Computed values

Within LC-ωPBE-D3(BJ)/SMD//B3LYP-D4, the aqueous cleavage of the Si-H bond of Si(BH3⁻)(SiH3)(OH)-H (a cluster model of silicon with boron) by F⁻ (3 further explicit waters, etchant at 1 mol/L, associative path) (remark: this method missed its lab check; continuum solvation is poor at so high a charge) is found to have a G_rel of the reactant complex (RC) at 25 °C, with the infinitely separated reactants set to zero of 28.7 kJ mol⁻¹, a G(TS1) − G(separated reactants) for Si–F formation at 25 °C of 115.9 kJ mol⁻¹, a Gibbs free energy of the intermediate (adduct) relative to the separated reactants at 25 °C of 101.3 kJ mol⁻¹, a Gibbs free energy of TS2 (Si–H cleavage and 2 H transfers) relative to the separated reactants at 25 °C of 115.8 kJ mol⁻¹ and a product-complex free energy at 25 °C, referenced to the free reactants of -19.1 kJ mol⁻¹. Within ωB97M-V/C-PCM//B3LYP-D4, aqueous-phase scission of the yttrium–oxygen bond in Y(OH)₂(H₂O)-OY(OH)₂(H₂O) (a molecular model for Y₂O₃) by HF (3 further explicit waters, etchant at 1 mol/L, a path on which the metal first binds the new group) (remark: this method missed its lab check; includes the metal's uptake of water; the metal may hold too few waters; forms with a further bridge, which can be much lower, were left out) is found to have a G_rel of the reactant complex (RC) at 25 °C, with the infinitely separated reactants set to zero of -145.7 kJ mol⁻¹, a G(TS1) − G(separated reactants) for Y–F formation at 25 °C of -126.0 kJ mol⁻¹, a free energy at 25 °C of the intermediate with the bond unbroken and a new non-aqua ligand on the metal centre, relative to the isolated reactants of -170.9 kJ mol⁻¹, a free energy of the second transition state (Y–O bond breaking) relative to the isolated reactants at 25 °C of -119.3 kJ mol⁻¹ and a product-complex free energy at 25 °C, referenced to the free reactants of -104.2 kJ mol⁻¹. Within PBE0-D3(BJ)/SMD//B3LYP-D4, the aqueous cleavage of the Ga-O bond of Ga(OH)2(H2O)-OZn(OH)(H2O)2 (a cluster model of an oxide of In, Ga, Zn or Sn, such as IGZO or ITO) by acid hydrolysis with H3O⁺ (3 further explicit waters, etchant at 1 mol/L, hydrolysis) (remark: this method missed its lab check; includes the metal's uptake of water; the metal may hold too few waters; forms with a further bridge, which can be much lower, were left out) is found to have a G_rel of the reactant complex (RC) at 25 °C, with the infinitely separated reactants set to zero of -45.2 kJ mol⁻¹, a ΔG‡ (Ga–O cleavage, 25 °C, vs. separated reactants) of 16.4 kJ mol⁻¹ and a product-complex free energy at 25 °C, referenced to the free reactants of -39.3 kJ mol⁻¹. Within ωB97M-V/SMD//B3LYP-D4, the reaction in water in which peracetic acid oxidizes the Si–Si bond of Si(OH)₃–SiH₃ (a molecular model of silicon) (3 further explicit waters, etchant at 1 mol/L, multistep oxidation) (remark: this method missed its lab check) is found to have a G_rel of the reactant complex (RC) at 25 °C, with the infinitely separated reactants set to zero of 14.1 kJ mol⁻¹, a G(TS1) − G(separated reactants) for Si–O formation at 25 °C of 83.9 kJ mol⁻¹, a Gibbs free energy of the intermediate (adduct) relative to the separated reactants at 25 °C of 63.2 kJ mol⁻¹, a Gibbs energy at 25 °C of the 2nd TS (forming bond Si–O, breaking bonds Si–Si and O–O) minus that of the separated reactants of 76.9 kJ mol⁻¹ and a product-complex free energy at 25 °C, referenced to the free reactants of -541.2 kJ mol⁻¹. Within ωB97M-V/SMD//B3LYP-D4, the splitting of the germanium model compound GeH(OH)₂-GeH₃ at the Ge-Ge bond by the HF₂⁻ anion in water (3 further explicit waters, etchant at 1 mol/L, associative path) (remark: this method missed its lab check) is found to have a G_rel of the reactant complex (RC) at 25 °C, with the infinitely separated reactants set to zero of 20.2 kJ mol⁻¹, a G(TS1) − G(separated reactants) for Ge–F formation at 25 °C of 41.5 kJ mol⁻¹, a ΔG(INT1, adduct) at 25 °C relative to separated reactants of 36.4 kJ mol⁻¹, a ΔG‡ of TS2 (Ge–Ge scission, 25 °C) measured from the separated reactants of 120.5 kJ mol⁻¹, a second-intermediate free energy referenced to the free reactants (bond broken, entering group bonded to the centre, 25 °C) of 115.2 kJ mol⁻¹ and a Gibbs energy ΔG of transition state 3 (involving 2 hydrogen transfers) at 25 °C referenced to the reactants at infinite separation of 117.2 kJ mol⁻¹. Within ωB97M-V/C-PCM//B3LYP-D4, the wet-etch step in which aqueous OH⁻ breaks the Si-N bond of the SiCN cluster model Si(NH₂)₃-NHSi(CH₃)₃ (3 further explicit waters, etchant at 1 mol/L, associative path) (remark: this method missed its lab check) is found to have a G_rel of the reactant complex (RC) at 25 °C, with the infinitely separated reactants set to zero of 34.7 kJ mol⁻¹, a G(TS1) − G(separated reactants) for Si–O formation at 25 °C of 74.9 kJ mol⁻¹, a ΔG(INT1, adduct) at 25 °C relative to separated reactants of 55.9 kJ mol⁻¹, a ΔG(separated reactants → TS2) at 25 °C (H transfer) of 81.7 kJ mol⁻¹, a G_rel of intermediate 2 (adduct, 25 °C, reference: reactants at infinite separation) of 61.5 kJ mol⁻¹ and a product-complex free energy at 25 °C, referenced to the free reactants of -8.2 kJ mol⁻¹. Within PBE0-D3(BJ)/SMD//B3LYP-D4, the aqueous cleavage of the Si-N bond of Si(NH2)F2-NHSiH3 (a cluster model of silicon nitride) by H3PO4 (3 further explicit waters, etchant at 1 mol/L, associative path) (remark: this method missed its lab check) is found to have a G_rel of the reactant complex (RC) at 25 °C, with the infinitely separated reactants set to zero of 14.8 kJ mol⁻¹, a ΔG(INT1, adduct) at 25 °C relative to separated reactants of -33.0 kJ mol⁻¹, a relative free energy of TS2 at 25 °C (Si-O bond formation, separated reactants taken as zero) of 3.4 kJ mol⁻¹, a G_rel of intermediate 2 (adduct, 25 °C, reference: reactants at infinite separation) of -14.9 kJ mol⁻¹, an Int3 adduct free energy vs. free reactants (25 °C) of -49.8 kJ mol⁻¹ and a Gibbs free energy of the fourth intermediate (adduct) relative to the separated reactants at 25 °C of -65.0 kJ mol⁻¹. Within ωB97M-V/C-PCM//B3LYP-D4, the aqueous cleavage of the Si-O bond of SiF3-OSiH3 (a cluster model of SiO2) by water (helped by NH4⁺) (3 further explicit waters, etchant at 1 mol/L, associative path) (remark: this method missed its lab check) is found to have a G_rel of the reactant complex (RC) at 25 °C, with the infinitely separated reactants set to zero of 33.5 kJ mol⁻¹, a G(TS1) − G(separated reactants) for Si–O formation at 25 °C of 37.9 kJ mol⁻¹, a ΔG(INT1, adduct) at 25 °C relative to separated reactants of 25.5 kJ mol⁻¹, a ΔG(separated reactants → TS2) at 25 °C (H transfer) of 35.0 kJ mol⁻¹, a G_rel of intermediate 2 (adduct, 25 °C, reference: reactants at infinite separation) of 36.9 kJ mol⁻¹ and a TS3 free energy referenced to the free reactants (H transfer, 25 °C) of 52.3 kJ mol⁻¹. the aqueous oxidation of the Si-H bond of SiH-H on an edge of a ten-atom cage cut from silicon and capped with H, as on a (100) face (a cluster model of silicon) by H2O2 (3 further explicit waters, etchant at 1 mol/L, multistep oxidation) was studied in LC-ωPBE-D3(BJ)/SMD//B3LYP-D4 (remark: this method missed its lab check), where its G_rel of the reactant complex (RC) at 25 °C, with the infinitely separated reactants set to zero equals 29.1 kJ mol⁻¹, its Gibbs free energy of the intermediate (adduct) relative to the separated reactants at 25 °C equals 110.0 kJ mol⁻¹, its relative Gibbs energy of TS2 at 25 °C (forming H–O, breaking Si–H and O–O, separated reactants = 0) equals 158.4 kJ mol⁻¹ and its product-complex free energy at 25 °C, referenced to the free reactants equals -390.4 kJ mol⁻¹. the oxidation of the Si–H bond in SiH₃-H by H₂O₂ in aqueous solution (3 further explicit waters, etchant at 1 mol/L, one-step oxidation) was studied in ωB97M-V/C-PCM//B3LYP-D4 (remark: this method missed its lab check), where its G_rel of the reactant complex (RC) at 25 °C, with the infinitely separated reactants set to zero equals 28.8 kJ mol⁻¹, its Gibbs free energy of the transition state (Si–O and H–O formation, Si–H and O–O cleavage) relative to the separated reactants at 25 °C equals 143.1 kJ mol⁻¹ and its product-complex free energy at 25 °C, referenced to the free reactants equals -405.5 kJ mol⁻¹. the splitting of the Si–O linkage of SiF₃-OSi(NH₂)₃ (a molecular model of silicon oxynitride) by the HF₂⁻ anion in aqueous media (3 further explicit waters, etchant at 1 mol/L, associative path) was studied in ωB97M-V/SMD//B3LYP-D4 (remark: this method missed its lab check), where its G_rel of the reactant complex (RC) at 25 °C, with the infinitely separated reactants set to zero equals 20.7 kJ mol⁻¹, its ΔG(INT1, adduct) at 25 °C relative to separated reactants equals -28.2 kJ mol⁻¹, its relative free energy of TS2 at 25 °C (Si-F bond formation, separated reactants taken as zero) equals -2.8 kJ mol⁻¹, its G_rel of intermediate 2 (adduct, 25 °C, reference: reactants at infinite separation) equals -40.2 kJ mol⁻¹, its Gibbs energy ΔG of transition state 3 (involving 3 hydrogen transfers) at 25 °C referenced to the reactants at infinite separation equals -11.5 kJ mol⁻¹ and its Int3 adduct free energy vs. free reactants (25 °C) equals -43.6 kJ mol⁻¹. Within PBE0-D3(BJ)/SMD//B3LYP-D4, the aqueous cleavage of the Ga-As bond of Ga(OH)2(H2O)-AsH2 (a cluster model of GaAs) by water (no further explicit waters, etchant at 1 mol/L, hydrolysis) (remark: this method missed its lab check; includes the metal's uptake of water; the metal may hold too few waters) is found to have a G_rel of the reactant complex (RC) at 25 °C, with the infinitely separated reactants set to zero of 2.6 kJ mol⁻¹, a Gibbs energy of the first transition state relative to the separated reactants (2 H transfers, 25 °C) of 81.9 kJ/mol, a Gibbs free energy of the intermediate (bond intact, no new ligand other than water on the metal) relative to the separated reactants at 25 °C of 24.2 kJ mol⁻¹ and a product-complex free energy at 25 °C, referenced to the free reactants of 23.2 kJ mol⁻¹. the Si–Si cleavage step involving two HF molecules in aqueous silicon etching (cluster model Si(SiH₃)₂(OH)-SiH₃) (3 further explicit waters, etchant at 1 mol/L, its parts already together, associative path) was studied in ωB97M-V/C-PCM//B3LYP-D4 (remark: this method missed its lab check), where its G_rel of the reactant complex (RC) at 25 °C, with the infinitely separated reactants set to zero equals 43.2 kJ mol⁻¹, its G(TS1) − ΣG(isolated reactants) at 25 °C (Si–F bond formation and 3 H transfers) equals 83.4 kJ mol⁻¹, its ΔG(INT1, adduct) at 25 °C relative to separated reactants equals 75.7 kJ mol⁻¹, its ΔG‡ of TS2 (Si–Si scission, 25 °C) measured from the separated reactants equals 118.0 kJ mol⁻¹, its second-intermediate free energy referenced to the free reactants (bond broken, entering group bonded to the centre, 25 °C) equals 103.7 kJ mol⁻¹ and its product-complex free energy at 25 °C, referenced to the free reactants equals -84.9 kJ mol⁻¹. the aqueous cleavage of the Si-N bond of Si(SiH3)(NH2)2-NHSiH3 (a cluster model of silicon-rich nitride) by water (3 further explicit waters, in pure water, associative path) was studied in ωB97M-V/C-PCM//B3LYP-D4 (remark: this method missed its lab check), where its G_rel of the reactant complex (RC) at 25 °C, with the infinitely separated reactants set to zero equals 23.2 kJ mol⁻¹, its G(TS1) − G(separated reactants) for Si–O formation at 25 °C equals 76.8 kJ mol⁻¹, its ΔG(INT1, adduct) at 25 °C relative to separated reactants equals -0.3 kJ mol⁻¹, its ΔG(separated reactants → TS2) at 25 °C (H transfer) equals 46.1 kJ mol⁻¹, its G_rel of intermediate 2 (adduct, 25 °C, reference: reactants at infinite separation) equals 39.6 kJ mol⁻¹ and its Int3 adduct free energy vs. free reactants (25 °C) equals 27.9 kJ mol⁻¹. Within r2SCAN-D4/SMD//B3LYP-D4, Ge-Ge bond oxidation by ClO⁻ in water (Ge cluster model Ge(GeH₃)(OH)₂-GeH₃) (3 further explicit waters, etchant at 1 mol/L, multistep oxidation) (remark: this method missed its lab check) is found to have a G_rel of the reactant complex (RC) at 25 °C, with the infinitely separated reactants set to zero of 14.4 kJ mol⁻¹, a G(TS1) − G(separated reactants) for Ge–O formation at 25 °C of 38.3 kJ mol⁻¹, a Gibbs free energy of the intermediate (adduct) relative to the separated reactants at 25 °C of 30.3 kJ mol⁻¹, a Gibbs energy of the second transition state relative to the separated reactants (Ge-O forms, Ge-Ge breaks and O-Cl breaks, 25 °C) of 40.5 kJ/mol and a product-complex free energy at 25 °C, referenced to the free reactants of -343.3 kJ mol⁻¹. the aqueous cleavage of the Si-O bond of Si(NH2)(OH)2-OSiH3 (a cluster model of silicon oxynitride) by acid hydrolysis with H3O⁺ (3 further explicit waters, etchant at 1 mol/L, associative path) was studied in r2SCAN-D4/SMD//B3LYP-D4 (remark: this method missed its lab check), where its G_rel of the reactant complex (RC) at 25 °C, with the infinitely separated reactants set to zero equals -11.8 kJ mol⁻¹, its G(TS1) − G(separated reactants) for Si–O formation at 25 °C equals 0.0 kJ mol⁻¹, its ΔG(INT1, adduct) at 25 °C relative to separated reactants equals -11.5 kJ mol⁻¹, its G_rel of intermediate 2 (adduct, 25 °C, reference: reactants at infinite separation) equals -4.9 kJ mol⁻¹, its TS3 free energy referenced to the free reactants (H transfer, 25 °C) equals 9.0 kJ mol⁻¹ and its Int3 adduct free energy vs. free reactants (25 °C) equals 6.2 kJ mol⁻¹. Within LC-ωPBE-D3(BJ)/SMD//B3LYP-D4, the wet-etch step in which aqueous OH⁻ breaks the Sc-O bond of the Sc₂O₃ cluster model Sc(OH)₂(H₂O)-OSc(OH)₂(H₂O) (3 further explicit waters, etchant at 1 mol/L, hydrolysis) (remark: this method missed its lab check; includes the metal's uptake of water; the metal may hold too few waters; forms with a further bridge, which can be much lower, were left out) is found to have a G_rel of the reactant complex (RC) at 25 °C, with the infinitely separated reactants set to zero of -76.3 kJ mol⁻¹, a ΔG‡ (Sc–O cleavage, 25 °C, vs. separated reactants) of -24.1 kJ mol⁻¹ and a product-complex free energy at 25 °C, referenced to the free reactants of -37.2 kJ mol⁻¹. the aqueous cleavage of the Hf-O bond of Hf(OH)3-OTi(OH)3 (a cluster model of doped or mixed HfO2) by acid hydrolysis with H3O⁺ (3 further explicit waters, etchant at 1 mol/L, hydrolysis) was studied in r2SCAN-D4/SMD//B3LYP-D4 (remark: this method missed its lab check; includes the metal's uptake of water; the metal may hold too few waters; forms with a further bridge, which can be much lower, were left out), where its G_rel of the reactant complex (RC) at 25 °C, with the infinitely separated reactants set to zero equals -68.9 kJ mol⁻¹, its ΔG‡ (Hf–O cleavage, 25 °C, vs. separated reactants) equals 0.7 kJ mol⁻¹ and its product-complex free energy at 25 °C, referenced to the free reactants equals -45.0 kJ mol⁻¹. Within LC-ωPBE-D3(BJ)/SMD//B3LYP-D4, the aqueous cleavage of the Sn-O bond of Sn(OH)3-OIn(OH)2(H2O) (a cluster model of an oxide of In, Ga, Zn or Sn, such as IGZO or ITO) by HCl (3 further explicit waters, etchant at 1 mol/L, its parts already together, a path on which the metal first binds the new group) (remark: this method missed its lab check; includes the metal's uptake of water; the metal may hold too few waters; forms with a further bridge, which can be much lower, were left out) is found to have a G_rel of the reactant complex (RC) at 25 °C, with the infinitely separated reactants set to zero of -118.2 kJ mol⁻¹, a G(TS1) − G(separated reactants) for Sn–Cl formation at 25 °C of -98.7 kJ mol⁻¹, a free energy at 25 °C of the intermediate with the bond unbroken and a new non-aqua ligand on the metal centre, relative to the isolated reactants of -137.3 kJ mol⁻¹, a free energy of the second transition state (Sn–O bond breaking) relative to the isolated reactants at 25 °C of -74.7 kJ mol⁻¹ and a product-complex free energy at 25 °C, referenced to the free reactants of -92.1 kJ mol⁻¹. the aqueous oxidation of the Si-Si bond of SiH-Si under the dimer of a nine-atom cage cut from Si(100) and capped with H (a cluster model of silicon) by H2O2 (3 further explicit waters, etchant at 1 mol/L, multistep oxidation) was studied in ωB97M-V/SMD//B3LYP-D4 (remark: this method missed its lab check), where its G_rel of the reactant complex (RC) at 25 °C, with the infinitely separated reactants set to zero equals 26.3 kJ mol⁻¹, its ΔG(INT) vs. separated reactants (bond intact, 25 °C) equals 97.6 kJ mol⁻¹, its G_rel of TS2 (Si–O formation, Si–Si and O–O scission, 2 × H transfer, 25 °C, zero at isolated reactants) equals 132.3 kJ mol⁻¹ and its product-complex free energy at 25 °C, referenced to the free reactants equals -449.8 kJ mol⁻¹. SiF₃–CH₃ + HF (aqueous Si–C cleavage, low-k organosilicate cluster model) (4 further explicit waters, etchant at 1 mol/L, associative path) was studied in r2SCAN-D4/SMD//B3LYP-D4 (remark: this method missed its lab check), where its G_rel of the reactant complex (RC) at 25 °C, with the infinitely separated reactants set to zero equals 29.4 kJ mol⁻¹, its relative Gibbs energy of TS1 (Si-F bond forming and H transfer, 25 °C, separated reactants taken as zero) equals 33.8 kJ mol⁻¹, its Gibbs free energy of the intermediate (adduct) relative to the separated reactants at 25 °C equals 18.0 kJ mol⁻¹, its Gibbs energy of the second transition state relative to the separated reactants (Si-O forms, Si-C breaks and 2 H transfers, 25 °C) equals 124.6 kJ/mol and its product-complex free energy at 25 °C, referenced to the free reactants equals -85.6 kJ mol⁻¹. Si–Br bond cleavage by F⁻ in Si(SiH₃)₃–Br (a cluster model of halogen-etched silicon) in aqueous solution (3 further explicit waters, etchant at 1 mol/L, associative path) was studied in LC-ωPBE-D3(BJ)/SMD//B3LYP-D4 (remark: this method missed its lab check), where its G_rel of the reactant complex (RC) at 25 °C, with the infinitely separated reactants set to zero equals 55.0 kJ mol⁻¹, its Gibbs free energy of the intermediate (adduct) relative to the separated reactants at 25 °C equals -25.0 kJ mol⁻¹ and its product-complex free energy at 25 °C, referenced to the free reactants equals -30.3 kJ mol⁻¹. Within ωB97M-V/SMD//B3LYP-D4, aqueous-phase scission of the germanium–oxygen bond in GeCl₃-OGeH₃ (a molecular model for GeO₂) by HCl (3 further explicit waters, etchant at 1 mol/L, its parts already together, associative path) (remark: this method missed its lab check) is found to have a G_rel of the reactant complex (RC) at 25 °C, with the infinitely separated reactants set to zero of 28.4 kJ mol⁻¹, a G(TS1) − G(separated reactants) for Ge–Cl formation at 25 °C of 41.4 kJ mol⁻¹, a ΔG(INT1, adduct) at 25 °C relative to separated reactants of 35.4 kJ mol⁻¹, a ΔG(separated reactants → TS2) at 25 °C (H transfer) of 41.7 kJ mol⁻¹, a G_rel of intermediate 2 (adduct, 25 °C, reference: reactants at infinite separation) of 38.9 kJ mol⁻¹ and a G_rel of the 3rd TS (Ge-O bond-breaking step, T = 25 °C, zero at isolated reactants) of 52.2 kJ mol⁻¹. Within r2SCAN-D4/SMD//B3LYP-D4, the splitting of the germanium model compound Ge(GeH₃)₂F-GeH₃ at the Ge-Ge bond by the OH⁻ anion in water (3 further explicit waters, etchant at 1 mol/L) (remark: this method missed its lab check) is found to have a G_rel of the reactant complex (RC) at 25 °C, with the infinitely separated reactants set to zero of 23.9 kJ mol⁻¹ and a product-complex free energy at 25 °C, referenced to the free reactants of 10.4 kJ mol⁻¹. Within r2SCAN-D4/SMD//B3LYP-D4, the aqueous cleavage of the Si-Si bond of Si(OH)-Si under the dimer of a nine-atom cage cut from Si(100) and capped with H (a cluster model of silicon) by water (3 further explicit waters, in pure water, direct path with no adduct) (remark: this method missed its lab check) is found to have a G_rel of the reactant complex (RC) at 25 °C, with the infinitely separated reactants set to zero of 9.4 kJ mol⁻¹, a ΔG(TS1) vs. separated reactants (Si-O forms, Si-Si breaks, H transfer, 25 °C) of 87.9 kJ mol⁻¹, a ΔG of the intermediate vs. separated reactants (bond broken, new group bound to the center, 25 °C) of 72.9 kJ mol⁻¹, a ΔG‡ of TS2 (2 H transfers) measured from the separated reactants at 25 °C of 65.5 kJ mol⁻¹ and a product-complex free energy at 25 °C, referenced to the free reactants of -70.0 kJ mol⁻¹. the aqueous oxidation of the Si-Ge bond of Si(GeH3)(OH)2-GeH3 (a cluster model of SiGe) by H2O2 with F⁻ (3 further explicit waters, etchant at 1 mol/L, its parts already together, multistep oxidation) was studied in PBE0-D3(BJ)/SMD//B3LYP-D4 (remark: this method missed its lab check), where its G_rel of the reactant complex (RC) at 25 °C, with the infinitely separated reactants set to zero equals -0.6 kJ mol⁻¹, its G(TS1) − G(separated reactants) for Si–F formation at 25 °C equals 35.9 kJ mol⁻¹, its ΔG(INT1, adduct) at 25 °C relative to separated reactants equals 22.5 kJ mol⁻¹, its second-intermediate free energy referenced to the free reactants (bond broken, entering group bonded to the centre, 25 °C) equals 1.2 kJ mol⁻¹, its Gibbs energy of the third transition state relative to the separated reactants (Ge-O forms, O-O breaks and 2 H transfers, 25 °C) equals 47.2 kJ/mol and its product-complex free energy at 25 °C, referenced to the free reactants equals -438.5 kJ mol⁻¹. Within r2SCAN-D4/SMD//B3LYP-D4, the wet-etch step in which aqueous HF₂⁻ breaks the Ge-Si bond of Ge(OSiH₃)₃-SiH₃ (cluster model for SiGe with native oxide on top) (3 further explicit waters, etchant at 1 mol/L, associative path) (remark: this method missed its lab check) is found to have a G_rel of the reactant complex (RC) at 25 °C, with the infinitely separated reactants set to zero of 24.5 kJ mol⁻¹, a G(TS1) − ΣG(isolated reactants) at 25 °C (Ge–F bond formation and 2 H transfers) of 30.4 kJ mol⁻¹, a ΔG(INT1, adduct) at 25 °C relative to separated reactants of 13.2 kJ mol⁻¹, a ΔG‡ of TS2 (Ge–F bond making with H transfer, 25 °C) measured from the separated reactants of 54.2 kJ mol⁻¹, a G_rel of intermediate 2 (adduct, 25 °C, reference: reactants at infinite separation) of 45.1 kJ mol⁻¹ and a ΔG‡ for Ge-Si cleavage with H transfer via TS3 measured from the separated reactants at 25 °C of 143.7 kJ mol⁻¹. Within LC-ωPBE-D3(BJ)/SMD//B3LYP-D4, the aqueous oxidation of the Si-Si bond of Si(OH)3-SiH3 (a cluster model of silicon) by HOCl (3 further explicit waters, etchant at 1 mol/L, one-step oxidation) (remark: this method missed its lab check) is found to have a G_rel of the reactant complex (RC) at 25 °C, with the infinitely separated reactants set to zero of 21.6 kJ mol⁻¹, a Gibbs energy of the transition state relative to the separated reactants (2 Si-O bonds form, Si-Si breaks, O-Cl breaks and 3 H transfers, 25 °C) of 78.5 kJ/mol and a product-complex free energy at 25 °C, referenced to the free reactants of -459.8 kJ mol⁻¹. Within ωB97M-V/SMD//B3LYP-D4, the Si(OH)₃-OAs(OH)₂ + HF reaction (aqueous, Si-O cleavage, As-doped oxide cluster model) (3 further explicit waters, etchant at 1 mol/L, associative path) (remark: this method missed its lab check) is found to have a G_rel of the reactant complex (RC) at 25 °C, with the infinitely separated reactants set to zero of 18.9 kJ mol⁻¹, a G(TS1) − G(separated reactants) for Si–F formation at 25 °C of 48.5 kJ mol⁻¹, a Gibbs free energy of the intermediate (adduct) relative to the separated reactants at 25 °C of 35.5 kJ mol⁻¹, a free energy of the second transition state (Si–O bond breaking and hydrogen transfer) with respect to the isolated reactants at 25 °C of 39.2 kJ mol⁻¹ and a product-complex free energy at 25 °C, referenced to the free reactants of -2.2 kJ mol⁻¹. Si–O bond cleavage by aqueous H₂F₃⁻ in the low-k organosilicate cluster model Si(CH₃)₃-OSiH₃ (3 further explicit waters, etchant at 1 mol/L, direct path with no adduct) was studied in LC-ωPBE-D3(BJ)/SMD//B3LYP-D4 (remark: this method missed its lab check), where its G_rel of the reactant complex (RC) at 25 °C, with the infinitely separated reactants set to zero equals 31.4 kJ mol⁻¹, its G_rel of the TS (Si–F formation + Si–O scission + 2 H transfers, 25 °C, zero at isolated reactants) equals 85.5 kJ mol⁻¹ and its product-complex free energy at 25 °C, referenced to the free reactants equals 29.9 kJ mol⁻¹. peracetic acid oxidation of the Ge–Ge bond of the Ge model cluster Ge(GeH₃)(OH)₂–GeH₃ in water (3 further explicit waters, etchant at 1 mol/L, multistep oxidation) was studied in ωB97M-V/SMD//B3LYP-D4 (remark: this method missed its lab check), where its G_rel of the reactant complex (RC) at 25 °C, with the infinitely separated reactants set to zero equals 14.5 kJ mol⁻¹, its G(TS1) − ΣG(isolated reactants) at 25 °C (Ge–O bond formation and 2 H transfers) equals 74.9 kJ mol⁻¹, its Gibbs free energy of the intermediate (adduct) relative to the separated reactants at 25 °C equals 68.2 kJ mol⁻¹, its Gibbs energy at 25 °C of the 2nd TS (forming bond Ge–O, breaking bonds Ge–Ge and O–O) minus that of the separated reactants equals 116.1 kJ mol⁻¹ and its product-complex free energy at 25 °C, referenced to the free reactants equals -368.6 kJ mol⁻¹. the aqueous cleavage of the Si-N bond of Si(NHSiH3)2(OH)-NHSiH3 (a cluster model of silicon nitride) by HCl (3 further explicit waters, etchant at 1 mol/L, its parts already together, associative path) was studied in ωB97M-V/C-PCM//B3LYP-D4 (remark: this method missed its lab check), where its G_rel of the reactant complex (RC) at 25 °C, with the infinitely separated reactants set to zero equals -2.9 kJ mol⁻¹, its G(TS1) − G(separated reactants) for Si–Cl formation at 25 °C equals 37.6 kJ mol⁻¹, its Gibbs free energy of the intermediate (adduct) relative to the separated reactants at 25 °C equals 38.2 kJ mol⁻¹, its free energy of the second transition state (Si–N bond breaking) relative to the isolated reactants at 25 °C equals 41.4 kJ mol⁻¹ and its product-complex free energy at 25 °C, referenced to the free reactants equals 12.9 kJ mol⁻¹.